HSE06+D3 predicts that CCl2F3I (Cmce) has a calculated minimum vertical band gap of 3.528 eV and a hole effective mass mh* harmonically averaged over directions of 1.597 m_0.